Calculated properties

Ba2Mg2BiSbH2 in P21/m, 2 + 2 superlattice
functional: DFT-r2SCAN
direction-averaged hole mass mh (harmonic mean): 0.367 m_0